IrSrP in P2₁3, neutral vacant Ir site (VIr), 24-atom cell, from the pure elements | PBEsol | formation energy: 1.8 eV
Rb₄HCl₃ in P4/mmm, (110) slab, 16.2 Å film | PBE+D3 | conduction band minimum below the vacuum level: 0.9 eV
ScInAl2N4 in P2/m | LDA (remark: doubtful) | direction-averaged hole mass m_h (harmonic mean): 0.539 m_0
PbSiC2 in P3m1, (11-20) surface, 3.4 Å film | HSE06 | calculated minimum direct energy gap: 1.411 eV
Mo₆C₅ in C2/m, (110) slab, 13.2 Å film | LDA | density of states N(E) averaged over approximately E_F ± 0.2 eV: 0.441 states/eV per atom
HgIn2Te4 in I-42m | PET-OMAD-S (machine-learned potential) | incompressibility: 28 GPa; vs experiment: bulk modulus 29.9 GPa (defect stannite, single crystal, ultrasonic pulse superposition)
ScVGe2 in Pmn21, (100) surface, 5.6 Å film | TPSS (remark: doubtful: it includes the strain energy of another functional's geometry) | surface energy per unit area: 1.3 J m-2
Mo₆W in R3̄ | PBEsol | lattice parameter along the a axis: 11.73 Å | cell length c: 2.716 Å | volumetric mass density: 11.69 g/cm3 | ⟨d_NN⟩: 2.713 Å | minimum interatomic distance: 2.713 Å
SnZrBa₂O₆ in P4/mmm, Sc replacing Zr (ScZr), 1 in 4 | PBE | lattice parameter along the a axis: 4.223 Å | cell length c: 8.377 Å | mean distance between the dopant and its 6 nearest neighbours: 2.131 Å | relative change in mean atomic volume: -0.004 %
ordered Mg₀.₅Cd₀.₅Te in R3m, neutral Mg-on-Cd antisite (MgCd), 28-atom cell, from the pure elements | LDA (remark: doubtful: it includes the strain energy of another functional's geometry) | formation energy: -0.9 eV
AlK₂F₅ in P4/mmm | RPBE | formation enthalpy: -3.3 eV/atom
AlNi in P2₁3, (001) slab, 11.6 Å film | PW91 | calculated bandgap: 0.0 eV; vs experiment: bulk AlNi (CsCl structure, Pm-3m): band gap 0 eV (metallic, no gap)
BiMoN3, C substituting for N (1-fold site) in a sheet, 16.7% C | LDA (remark: doubtful) | density of states N(E) averaged over approximately E_F ± 0.4 eV: 0.646 states/eV per atom
antifluorite Li₂O, (111) slab, 10.7 Å film | MACE-MPA-0 (machine-learned potential) | surface energy per unit area: 0.4 J m-2
WNbS₄ in Cm, 2D form, 1 layer | r²SCAN+D3(BJ) | work function: 6.0 eV
rocksalt TiN in Fm3̄m, Cl replacing N (ClN), 1 in 16 | r²SCAN (remark: doubtful: it includes the strain energy of another functional's geometry) | energy of substitution: 4.1 eV
orthorhombic GeSe, 2D form, 4 layers | rVV10 | average electron effective mass: 0.17 m_0
ordered In₀.₅Ga₀.₅Se in P6₃mc, neutral Ga-on-In antisite (GaIn), 32-atom cell | LDA | calculated largest energy gap near the Fermi level: 0.233 eV | calculated energy gap between occupied and unoccupied states: 0.233 eV
AlNiReLu in F4̄3m, (110) slab, 8.9 Å film | PBEsol | surface energy per unit area: 1.4 J m-2
Hf₄SeS₃Te₄, 2D form | PBE | ⟨d_NN⟩: 2.675 Å | thickness between the outermost atoms: 3.415 Å | lattice parameter along the a axis: 7.620 Å | avg. distance from Se to its 3 NNs: 2.682 Å | avg. distance from S to its 3 NNs: 2.542 Å
HfSSe in P3m1, Br substituting for Se, 1 in 9 | r²SCAN (remark: doubtful: it includes the strain energy of another functional's geometry) | energy of substitution: 0.0 eV
NbTaMgO₆ in P4̄2₁m, (100) slab, 9.5 Å film | PBEsol | ⟨d_NN⟩: 1.909 Å | z_max − z_min of the slab's atomic positions: 9.217 Å | minimum interatomic distance: 1.789 Å
Sc3AlN4 in R-3m, (11-20) surface, 7.8 Å film | PBEsol | ionization energy: 3.4 eV
SnSiO4 in C2221, (110) surface, 15.3 Å film | HSE06@PBE | calculated bandgap: 4.3 eV